Calculated properties

orthorhombic Sb2S3, two-dimensional crystal, layer number N = 1
functional: LDA
E_vac − E_CBM: 4.4 eV